Task: estimate the HSE06 result for a regular As-As bond with added H and OH near the interface of Al2O3 on As-terminated In0.5Ga0.5As(001) (interface 1 (Al2O3 on the upper As-terminated In0.5Ga0.5As(001) face), 1.2 Å into the In0.5Ga0.5As) (remark: one site in one model; this method missed its lab check).
Answer: isotropic 75As hyperfine splitting constant of the atom bearing the most spin density, in the -1 charge state 247.4 MHz